Compound & System & Functional & Remark & Result \\
\hline
bare (111) face of copper & reaction C7H5O2* → C7H5O* + O* at a full inhibitor layer of benzoic acid (bound by PhCOOH → C7H5O2* + ½ H2; 5.4 per nm²), 1.48 nm² cell & transition-state theory on rev-vdW-DF2//r2SCAN+rVV10 & r2SCAN+rVV10 missed its lab check on layers' densities and losses; other bonds change too; with estimated vibrations & kB T² d ln k_fwd/dT at 250 °C 2.30 eV; log10 of the first-order rate constant of the forward reaction in s⁻¹ at 250 °C -8.9; log10 of the gross forward rate per site in s⁻¹ at 250 °C, not corrected for the reverse reaction -8.9 \\
bare TiN(100) & reaction C6H18NSi2* → CH3* + C5H15NSi2* at a full inhibitor layer of hexamethyldisilazane (bound by SiMe3(NHSiMe3) → Si2C6H18N* + ½ H2; 1.7 per nm²), 1.78 nm² cell & transition-state theory on optB88-vdW//r2SCAN+rVV10 & r2SCAN+rVV10 missed its lab check on layers' densities and losses; an unconfirmed saddle; the saddle may be that of another motion; with estimated vibrations & kB T² d ln k_fwd/dT at 250 °C 1.68 eV; log10 of the first-order rate constant of the forward reaction in s⁻¹ at 250 °C -2.7; log10 of the gross forward rate per site in s⁻¹ at 250 °C, not corrected for the reverse reaction -2.7 \\
amorphous HfO2 with 6.7 OH/nm² & reaction C6H6O3P* + H* → C6H6 + HO3P* at a full inhibitor layer of phenylphosphonic acid (bound by PhPO3H2 + OH* → PC6H5O3* + H* + H2O; 3.3 per nm²), 1.19 nm² cell & transition-state theory on r2SCAN+rVV10 & this method missed its lab check on layers' densities and losses; one patch of a glass that a learned potential made & kB T² d ln k_fwd/dT at 250 °C 2.52 eV; forward Arrhenius parameter lg(A/s⁻¹) at 250 °C 13.2; log10 of the first-order rate constant of the forward reaction in s⁻¹ at 250 °C -11.1 \\
bare Mo(110) & reaction C3H9Si* → CH3* + C2H6Si* at a full inhibitor layer of (diethylamino)trimethylsilane (bound by SiMe3(NEt2) → C4H10N* + SiC3H9*; 1.3 per nm²), 1.54 nm² cell & transition-state theory on rev-vdW-DF2//r2SCAN+rVV10 & r2SCAN+rVV10 missed its lab check on layers' densities and losses; with estimated vibrations & kB T² d ln k_fwd/dT at 250 °C 0.43 eV; log10 of the first-order rate constant of the forward reaction in s⁻¹ at 250 °C 8.9; log10 of the gross forward rate per site in s⁻¹ at 250 °C, not corrected for the reverse reaction 8.9 \\
amorphous SiO2 with 4.1 OH/nm² & reaction C6H6O3P* + H* → PhPO3H2 at a full inhibitor layer of phenylphosphonic acid (bound by PhPO3H2 + OH* → PC6H6O3* + H2O; 3.4 per nm²), 1.45 nm² cell & transition-state theory on HSE06-D3(BJ)//r2SCAN+rVV10 & r2SCAN+rVV10 missed its lab check on layers' densities and losses; one patch of a glass that a learned potential made; the saddle may be that of another motion; the slab has a lower form & kB T² d ln k_fwd/dT at 250 °C 2.54 eV; log10 of the first-order rate constant of the forward reaction in s⁻¹ at 250 °C -9.5; decadic logarithm of the reverse reaction rate constant, k in s⁻¹, at 250 °C 10.8 \\
bare (0001) face of ruthenium & reaction C8H17S* → C8H17* + S* at a full inhibitor layer of 1-octanethiol (bound by OctSH → C8H17S* + ½ H2; 5.7 per nm²), 1.57 nm² cell & transition-state theory on optB88-vdW//r2SCAN+rVV10 & r2SCAN+rVV10 missed its lab check on layers' densities and losses; with estimated vibrations & kB T² d ln k_fwd/dT at 250 °C 0.66 eV; log10 of the first-order rate constant of the forward reaction in s⁻¹ at 250 °C 6.9; log10 of the gross forward rate per site in s⁻¹ at 250 °C, not corrected for the reverse reaction 6.9 \\
bare (110) face of tungsten & reaction C2H5S* → C2H5* + S* at a full inhibitor layer of diethyl disulfide (bound by Et2S2 → 2 C2H5S*; 2.7 per nm²), 1.48 nm² cell & transition-state theory on rev-vdW-DF2//r2SCAN+rVV10 & r2SCAN+rVV10 missed its lab check on layers' densities and losses; with estimated vibrations & kB T² d ln k_fwd/dT at 250 °C 0.21 eV; log10 of the first-order rate constant of the forward reaction in s⁻¹ at 250 °C 11.1; log10 of the gross forward rate per site in s⁻¹ at 250 °C, not corrected for the reverse reaction 11.1 \\
bare (111) face of platinum & reaction C4H9S* → C4H8 + SH* at a full inhibitor layer of butanethiol (bound by BuSH → C4H9S* + ½ H2; 5.4 per nm²), 1.67 nm² cell & transition-state theory on optB88-vdW//r2SCAN+rVV10 & r2SCAN+rVV10 missed its lab check on layers' densities and losses; a higher saddle may lie on the way; the reference surface relaxed to a lower form; with estimated vibrations & kB T² d ln k_fwd/dT at 250 °C 1.58 eV; log10 of the first-order rate constant of the forward reaction in s⁻¹ at 250 °C -2.3 \\